Computed values

Compound	Symmetry	System	Theory	Remark	Result	measured
CsPbBiF6	P-1	gap: HSE06, wavelength: 589, thickness: 500	r2SCAN with independent particles and HSE06's gap	-	spread in the absorption edge across light polarizations 0.16 eV; absorption coefficient at 589 nm 0.00 per μm; ion-clamped dielectric constant within the independent-particle approximation (IPA) 2.83; Abbe number 40.9	-
PtSbF8	P-1	-	r²SCAN	the magnetic order is undecided	magnetization M 0.10 μB/atom	-
MgAl2Ge2N4	P-3m1	-	r2SCAN+rVV10	-	volume 12.2 Å³ per atom	-
Cl2Mn	P2/m	-	GGA-PBE	-	ρ 3.04 g/cc; energy relative to competing phases 22 meV atom⁻¹; energy of cohesion 3.35 eV per atom	Cl2Mn (R-3m): density 2970 kg/m³, cohesive energy 240.4 kcal/mol, or 3.475 eV per atom
BCsF2O3Zn2	R32	-	HSE	-	formation enthalpy -2.31 eV per atom	-
NaAgBi2S4	Imma	-	HSE	-	calculated direct band gap 2.24 eV	-
Ti2Si2O7	C2/m	-	r²SCAN	-	magnetization M 0.00 μB/atom	-
As2ScTi	R-3m	-	a learned potential, which relaxed it where DFT didn't	-	MLIP equilibrium volume V0 18.52 Å³ per atom; E_form (relaxed and evaluated with an ML potential) -1.202 eV per atom; ML-potential energy above competing phases at the potential's own optimised structure 54 meV atom⁻¹	-
FHOSr	Pnma	-	DD-r2SCANH with spin-orbit coupling	-	difference between the lowest direct and fundamental band gaps (E_dir − Eg) in DD-r2SCANH 0.00 eV	-
Cl4KLiMg	I-4	-	r2SCAN+rVV10	-	ρ 1.89 g/cc; energy relative to competing phases 97 meV atom⁻¹; energy of cohesion 3.52 eV per atom	-
Cl4Li2Ti	Imma	-	a test of r2SCAN+U+rVV10's magnetic order (no splitting calculated)	-	HSE06 mean altermagnetic band splitting 0.000 eV	-
Ge2LiSr	Pnma	-	GGA-PBE	-	volume 23.3 Å³ per atom	-
ScTe2Th	P63/mmc	-	r²SCAN	-	magnetization M 0.00 μB/atom	-
C2HgO6Sr	P21/c	-	r²SCAN	-	magnetization M 0.00 μB/atom	-
CO3Sr	R32	-	DD-r2SCANH with spin-orbit coupling	-	calculated bandgap energy 8.82 eV	-
Cu2H2S4Si	Fmm2	-	HSEsol	-	calculated bandgap energy 2.78 eV	-
Ce3Co8P6	Cmmm	-	r²SCAN	-	volume 14.1 Å³ per atom	-
CaGd2NTl	P4/mmm	-	r²SCAN	-	B0 77 GPa	-
AgKTe	P63/mmc	-	r2SCAN+rVV10	-	ρ 4.95 g/cc; energy relative to competing phases -32 meV atom⁻¹; energy of cohesion 2.94 eV per atom	-
NbO6Pb2Sc	R3m	-	r2SCAN+rVV10	-	magnetization M 0.00 μB/atom	-
As3K5Pb3	Pnma	-	r2SCAN+rVV10	-	formation enthalpy -0.49 eV per atom	-
B6HfLuTa	P-6m2	-	r²SCAN	-	magnetization M 0.00 μB/atom	-
orthorhombic AsH2O4Rb	-	-	r²SCAN	-	formation enthalpy -1.47 eV per atom	-
BiISe	Pnma	-	r2SCAN+rVV10	-	magnetization M 0.00 μB/atom	-
GeNaO4Rh	P4122	ion: Na, by: vacancy, directions: 1	r2SCAN (on a learned potential's structures, which DFT didn't relax again where its forces were small, with any size correction from that potential's own relaxations)	-	Em(V_Na) 0.16 eV	-
CsO6ScTi2	C2/m	-	r2SCAN+rVV10	-	B0 76 GPa	-
Mn3O6Rb	Cm	-	r²SCAN	-	ρ 3.95 g/cc; energy relative to competing phases -19 meV atom⁻¹; energy of cohesion 4.82 eV per atom	-
Cs2HgSn	C2	-	HSE	-	calculated direct band gap 0.88 eV	-
Rb2Mn3F12	C2/m	-	GGA-PBE	-	volume 17.5 Å³ per atom	-
Ag5Li2Ti3	P4/nmm	-	r²SCAN	-	ρ 6.72 g/cc; energy relative to competing phases 33 meV atom⁻¹; energy of cohesion 3.22 eV per atom; density of states at the Fermi level 0.34 per eV per atom	-
beta-Na2S2	-	-	DD-r2SCANH	-	difference between the lowest direct and fundamental band gaps (E_dir − Eg) in DD-r2SCANH 0.00 eV	-
ZnAl2O4 spinel	Fd-3m	-	r²SCAN	-	B0 213 GPa	bulk modulus 209 GPa (gahnite, single crystal, adiabatic, natural crystal, ultrasonic)